With PBEsol, we obtain for CuPdLa<sub>2</sub>Sb<sub>2</sub>O<sub>2</sub> (P-4m2, tetragonal) a density of states within about 0.2 eV of the Fermi level of 0.446 states/eV per atom.
With PBEsol, we obtain for tetragonal YC2 (I4/mmm) (+1% uniaxial strain along [110]) a density of states within about 0.2 eV of the Fermi level of 0.248 states/eV per atom, a mean Fermi velocity of 9.481 10⁵ m/s, an energy relative to the unstrained cell of 0.532 meV/atom and a uniaxial stress, positive in tension of 2.133 GPa.
With r2SCAN, we obtain for InAu<sub>3</sub>Ni (I4mm, tetragonal) (at 20 GPa) a density of states within about 0.2 eV of the Fermi level of 0.420 states/eV per atom.
With PBEsol, we obtain for Cu<sub>2</sub>SrSi<sub>2</sub> (I4/mmm, tetragonal) (at 16 GPa) a density of states within about 0.2 eV of the Fermi level of 0.300 states/eV per atom.
Calculations on B2 RuTi with TPSS yield a density of states within about 0.2 eV of the Fermi level of 0.263 states/eV per atom and a mean Fermi velocity of 6.831 10⁵ m/s.
With HSEsol, we obtain for Ru<sub>2</sub>Si (Fm-3m, cubic) a density of states within about 0.2 eV of the Fermi level of 0.808 states/eV per atom and a mean Fermi velocity of 6.589 10⁵ m/s.
With r2SCAN, we obtain for hexagonal Cr<sub>2</sub>N (+2% uniaxial strain along [1-100]) a density of states within about 0.2 eV of the Fermi level of 0.989 states/eV per atom, an energy relative to the unstrained cell of 3.744 meV/atom and a uniaxial stress, positive in tension of 6.727 GPa.
With r2SCAN, we obtain for YNi2Zn (Pmma) (+3.6% shear strain between [100] and [001]) a density of states within about 0.2 eV of the Fermi level of 0.670 states/eV per atom, an energy relative to the unstrained cell of 1.231 meV/atom and a shear stress of 0.815 GPa.
Calculations on A15 AuV<sub>3</sub> (Pm-3n, cubic) (+1.5% biaxial strain in the (111) plane) with LAK yield a density of states within about 0.2 eV of the Fermi level of 1.438 states/eV per atom.
With PBEsol, we obtain for Sc<sub>4</sub>CP<sub>2</sub> (I4/mmm, tetragonal) a density of states within about 0.2 eV of the Fermi level of 0.824 states/eV per atom, a shear modulus (Hill average) of 58.61 GPa, a Young's modulus (Hill average) of 148.6 GPa, an elastic constant C11 of 229.2 GPa, an elastic constant C12 of 15.49 GPa and an elastic constant C13 of 58.41 GPa.
Calculations on Rh<sub>3</sub>Mn<sub>2</sub>Sb (P-3m1, trigonal) (+1.5% biaxial strain in the (0001) plane) with AM05 yield a density of states within about 0.2 eV of the Fermi level of 0.600 states/eV per atom, a spin polarisation near the Fermi level of -5.17 % and a largest spin moment on one atom of 3.722 μB.
Calculations on PdNiSrSi (R3m, rhombohedral) with SCAN yield a density of states within about 0.2 eV of the Fermi level of 0.519 states/eV per atom and a mean Fermi velocity of 6.162 10⁵ m/s.